Computed values

When single Mo atom on freestanding monolayer 1H-WSe2 with one W and its six coordinating Se atoms removed is calculated with RPBE on r2SCAN+rVV10 geometries (remark: the same calculation in r2SCAN+rVV10 missed its lab check; the empty opening is metastable), the binding energy (at its deepest site, against the free atom, positive if bound) is 6.43 eV, the energy relative to the free atom (at the transition state for passing through) is -5.77 eV, the energy relative to an adatom on the pristine sheet (at its deepest site) is -6.18 eV and the energy relative to an adatom on the pristine sheet (at the transition state for passing through) is -5.52 eV.
We ran r2SCAN+rVV10 on an Mn adatom on suspended graphene with a double vacancy in which 4 of the edge carbons are substituted by O (remark: this method missed its lab check) and found that its binding energy (at its deepest site, against the free atom, positive if bound) is 1.15 eV, its energy relative to the free atom (at the transition state for passing through) is -0.06 eV, its energy relative to bulk Mn (at its deepest site) is 2.30 eV, its energy relative to bulk Mn (at the transition state for passing through) is 3.39 eV, its energy relative to an adatom on the pristine sheet (at its deepest site) is -0.74 eV and its energy relative to an adatom on the pristine sheet (at the transition state for passing through) is 0.35 eV.
We ran RPBE on r2SCAN+rVV10 geometries on Ag adatom on a free-standing 1T-TiS2 monolayer with a nearest-neighbour S divacancy across the layer, one vacancy in the top and one in the bottom face (remark: the same calculation in r2SCAN+rVV10 missed its lab check; the empty opening is metastable) and found that its binding energy (at its deepest site, against the free atom, positive if bound) is 1.42 eV, its energy relative to the free atom (at the transition state for passing through) is -0.16 eV, its energy relative to an adatom on the pristine sheet (at its deepest site) is -0.12 eV and its energy relative to an adatom on the pristine sheet (at the transition state for passing through) is 1.14 eV.
We ran r2SCAN+rVV10 on individual Zn atom on a free-standing 1H-WS2 membrane with a single-atom W vacancy (remark: this method missed its lab check) and found that its binding energy (at its deepest site, against the free atom, positive if bound) is 3.44 eV, its energy relative to bulk Zn (at its deepest site) is -1.76 eV and its energy relative to an adatom on the pristine sheet (at its deepest site) is -3.27 eV.
When single Ag atom on freestanding monolayer 1H-MoSe2 with one Mo and its six coordinating Se atoms removed is calculated with HSE06+rVV10 on r2SCAN+rVV10 geometries (remark: the same calculation in r2SCAN+rVV10 missed its lab check; the empty opening is metastable), the binding energy (at its deepest site, against the free atom, positive if bound) is 3.71 eV and the energy relative to an adatom on the pristine sheet (at its deepest site) is -2.98 eV.
We ran RPBE on r2SCAN+rVV10 geometries on one Au atom on free-standing monolayer h-BN with a four-atom hole (one N and its three neighbours) whose 6 rim atoms each carry one H (remark: the same calculation in r2SCAN+rVV10 missed its lab check) and found that its binding energy (at its deepest site, against the free atom, positive if bound) is -0.11 eV, its energy relative to the free atom (at the transition state for passing through) is 1.40 eV, its energy relative to an adatom on the pristine sheet (at its deepest site) is -0.08 eV and its energy relative to an adatom on the pristine sheet (at the transition state for passing through) is 1.21 eV.
When one Rh atom on free-standing graphene with a 21.8° tilt boundary of pentagons and heptagons is calculated with rev-vdW-DF2 on r2SCAN+rVV10 geometries (remark: the same calculation in r2SCAN+rVV10 missed its lab check), the binding energy (at its deepest site, against the free atom, positive if bound) is 2.33 eV, the energy relative to the free atom (at the transition state for passing through) is 2.68 eV, the energy relative to an adatom on the pristine sheet (at its deepest site) is -0.56 eV and the energy relative to an adatom on the pristine sheet (at the transition state for passing through) is 4.45 eV.
When Sb (single atom) / free-standing 1L h-BN with tetravacancy (1 N + 3 adjacent atoms missing) is calculated with RPBE on r2SCAN+rVV10 geometries (remark: the same calculation in r2SCAN+rVV10 missed its lab check), the binding energy (at its deepest site, against the free atom, positive if bound) is 4.63 eV and the energy relative to an adatom on the pristine sheet (at its deepest site) is -4.75 eV.
We ran DFT (r2SCAN) on the Al_Cu–Cl_Cu defect pair in Cu (space group Fm-3m) (108-site supercell, pair separation 5.10 Å, ideal site separation 5.05 Å, 1 common host neighbor) (remark: this method missed its lab check on indium's pairs in Cu and Ag) and found that its binding energy (positive if they attract) is 0.009 eV.
When single Ni atom on free-standing ML 1H-MoS2 with one empty S column is calculated with r2SCAN+rVV10 (remark: this method missed its lab check), the binding energy (at its deepest site, against the free atom, positive if bound) is 3.95 eV, the energy relative to bulk Ni (at its deepest site) is 0.90 eV and the energy relative to an adatom on the pristine sheet (at its deepest site) is -0.67 eV.
When Li adatom on a free-standing 1T-SnS2 monolayer with a nearest-neighbour S divacancy across the layer, one vacancy in the top and one in the bottom face is calculated with rev-vdW-DF2 on r2SCAN+rVV10 geometries (remark: the same calculation in r2SCAN+rVV10 missed its lab check), the binding energy (at its deepest site, against the free atom, positive if bound) is 2.80 eV, the energy relative to the free atom (at the transition state for passing through) is -1.46 eV, the energy relative to an adatom on the pristine sheet (at its deepest site) is 0.01 eV and the energy relative to an adatom on the pristine sheet (at the transition state for passing through) is 1.36 eV.
When one gold atom on an unsupported, defect-free monolayer of 1T-ZrS2 is calculated with RPBE on r2SCAN+rVV10 geometries (remark: the same calculation in r2SCAN+rVV10 missed its lab check; may not be converged), the binding energy (at its deepest site, against the free atom, positive if bound) is 0.75 eV and the energy relative to the free atom (at the transition state for passing through) is 1.40 eV.
We ran RPBE on rescaled r2SCAN geometries on a pair of carbon interstitials in Rh (space group Fm-3m) (108-site supercell, pair separation 4.07 Å, 1 common host neighbor, each C coordinated by 6 Rh) (remark: not checked against measurements) and found that its binding energy (positive if they attract) is -0.266 eV.
When individual Ni atom on a free-standing 1H-MoTe2 membrane with a single-atom Mo vacancy is calculated with HSE06+rVV10 on r2SCAN+rVV10 geometries (remark: the same calculation in r2SCAN+rVV10 missed its lab check), the binding energy (at its deepest site, against the free atom, positive if bound) is 5.80 eV and the energy relative to the free atom (at the transition state for passing through) is -5.56 eV.
We ran rev-vdW-DF2 on r2SCAN+rVV10 geometries on one Pt atom on free-standing graphene with a single C vacancy, at 6% biaxial tension (remark: the same calculation in r2SCAN+rVV10 missed its lab check) and found that its binding energy (at its deepest site, against the free atom, positive if bound) is 8.88 eV, its energy relative to the free atom (at the transition state for passing through) is -7.87 eV, its energy relative to an adatom on the pristine sheet (at its deepest site) is -6.57 eV and its energy relative to an adatom on the pristine sheet (at the transition state for passing through) is -5.55 eV.
We ran RPBE on r2SCAN+rVV10 geometries on one Ir atom on free-standing graphene with a divacancy whose 4 rim atoms are replaced by N and O in turn (remark: the same calculation in r2SCAN+rVV10 missed its lab check) and found that its binding energy (at its deepest site, against the free atom, positive if bound) is 3.19 eV and its energy relative to an adatom on the pristine sheet (at its deepest site) is -2.54 eV.